Calculated properties

surface reaction CH₃CH₂OH* → CH₂CH₂OH* + H* over Mo(110) in the presence of 2.3 adsorbed acac groups per nm², 1.75 nm² cell, acac: acetylacetonate / RPBE//rev-vdW-DF2 (remark: the layer has a lower arrangement that the search missed) / reverse activation barrier from the separately adsorbed products: 0.84 eV
single I_Al defect in the first atomic layer of RuAl(110) (Al/Ru termination), I moves off-site on relaxation / rev-vdW-DF2 (remark: this method missed its lab check on pure metals) / substitution energy (I taken from gaseous HI minus ½ H2, Al returned to solid Al): 0.15 eV / segregation energy (from the like site 4.2 Å deep, negative if this site is favored): -2.90 eV